Calculated properties

Compound & Space group & System & Functional & Remark & Result \\
\hline
rutile VO$_{2}$ & P4$_{2}$/mnm & - & DFT-LDA & - & density of electronic states g(E) within roughly 0.2 eV on either side of the Fermi level 0.777 states/eV per atom \\
Sr$_{2}$SnBiP$_{2}$ & P4mm & (110) facet, t$_{film}$ = 12.6 Å & r2SCAN meta-GGA & - & density of electronic states g(E) within roughly 0.2 eV on either side of the Fermi level 0.282 states/eV per atom \\
Ag$_{2}$Al$_{3}$ & - & (001)-oriented film, ~10 Å thick, indexed on the ordered crystal's axes, outermost Al replaced by Ga & revPBE & doubtful & density of electronic states g(E) within roughly 0.2 eV on either side of the Fermi level 0.441 states/eV per atom \\
ordered WGe$_{0.5}$Si$_{1.5}$ & Amm2 & (010) facet, t$_{film}$ = 9.2 Å & DFT (PBE) & doubtful & density of electronic states g(E) within roughly 0.2 eV on either side of the Fermi level 0.509 states/eV per atom \\
Ni$_{2}$Cu$_{3}$ & - & (001)-oriented film, roughly 12 Å in thickness, a {110} face of the cubic parent, outermost copper substituted with silver & vdW-DF-C09 & doubtful & density of electronic states g(E) within roughly 0.2 eV on either side of the Fermi level 0.845 states/eV per atom \\
Heusler ScCu2In & Fm-3m & - & r2SCAN meta-GGA & - & density of electronic states g(E) within roughly 0.2 eV on either side of the Fermi level 0.350 states/eV per atom; mean Fermi speed 6.395 10⁵ m/s \\
IrCu3Al5 & Imm2 & - & DFT (PBEsol) & doubtful: the k-mesh, or the interpolation on it, may be too coarse & density of electronic states g(E) within roughly 0.2 eV on either side of the Fermi level 0.347 states/eV per atom \\
CaFe2P2 & I4/mmm & (100) surface, 3.8 Å film & DFT-LDA & - & density of electronic states g(E) within roughly 0.2 eV on either side of the Fermi level 1.224 states/eV per atom; spin polarization near the Fermi level -36.40 %; maximum local spin moment 1.300 μB \\
VSSe & P3m1 & sheet, 4 layers & DFT (PBEsol) & - & density of electronic states g(E) within roughly 0.2 eV on either side of the Fermi level 0.789 states/eV per atom \\
Hf$_{2}$Au & I4/mmm & - & WC & - & density of electronic states g(E) within roughly 0.2 eV on either side of the Fermi level 0.364 states/eV per atom; mean Fermi speed 4.940 10⁵ m/s \\
B2 RuSi & - & (110) facet, t$_{film}$ = 16.5 Å & DFT-LDA & - & density of electronic states g(E) within roughly 0.2 eV on either side of the Fermi level 0.312 states/eV per atom \\
TiIrSi$_{2}$ & Pmn2$_{1}$ & - & r2SCAN meta-GGA & - & density of electronic states g(E) within roughly 0.2 eV on either side of the Fermi level 0.477 states/eV per atom \\
Pt2Al3 & P-3m1 & (10-10) surface, 11.0 Å film & DFT (PBEsol) & doubtful: the k-mesh, or the interpolation on it, may be too coarse & density of electronic states g(E) within roughly 0.2 eV on either side of the Fermi level 0.293 states/eV per atom \\
TiMoN2 & P-3m1 & - & DFT (PBE) & - & density of electronic states g(E) within roughly 0.2 eV on either side of the Fermi level 0.272 states/eV per atom; mean Fermi speed 3.656 10⁵ m/s \\
Au$_{3}$CuSn$_{4}$ & C2/m & - & r2SCAN meta-GGA & - & density of electronic states g(E) within roughly 0.2 eV on either side of the Fermi level 0.308 states/eV per atom \\
Ag3Ge & P-6m2 & (11-20) surface, 5.7 Å film & DFT (PBE) & doubtful & density of electronic states g(E) within roughly 0.2 eV on either side of the Fermi level 0.316 states/eV per atom \\
epsilon-FeSi-type NiSi & - & (001) facet, t$_{film}$ = 4.5 Å & r2SCAN meta-GGA & - & density of electronic states g(E) within roughly 0.2 eV on either side of the Fermi level 0.371 states/eV per atom \\
IrCu & P$\bar{6}$m2 & (11$\bar{2}$0) facet, t$_{film}$ = 5.3 Å & DFT (PBE) & - & density of electronic states g(E) within roughly 0.2 eV on either side of the Fermi level 1.004 states/eV per atom \\
anti-NiAs-type NbN & - & (10$\bar{1}$0) facet, t$_{film}$ = 7.8 Å & r²SCAN+rVV10 & - & density of electronic states g(E) within roughly 0.2 eV on either side of the Fermi level 0.402 states/eV per atom \\
MnSe & P6$_{3}$/mmc & (10$\bar{1}$0) facet, t$_{film}$ = 9.8 Å & DFT (PBE) & not the ground state & density of electronic states g(E) within roughly 0.2 eV on either side of the Fermi level 0.573 states/eV per atom; spin polarization near the Fermi level 18.51 %; maximum local spin moment 4.273 μB \\
Pd$_{2}$Si & P$\bar{6}$2m & (10$\bar{1}$0) facet, t$_{film}$ = 16.8 Å & DFT (PBEsol) & - & density of electronic states g(E) within roughly 0.2 eV on either side of the Fermi level 0.229 states/eV per atom \\
Ag2Cd & Immm & (110) surface, 9.8 Å film & DFT (PBE) & - & density of electronic states g(E) within roughly 0.2 eV on either side of the Fermi level 0.346 states/eV per atom \\
VSiC$_{2}$ & P3m1 & - & DFT (PBE) & - & density of electronic states g(E) within roughly 0.2 eV on either side of the Fermi level 0.433 states/eV per atom \\
In & Im$\bar{3}$m & (001) facet, t$_{film}$ = 5.7 Å & r2SCAN meta-GGA & - & density of electronic states g(E) within roughly 0.2 eV on either side of the Fermi level 0.566 states/eV per atom \\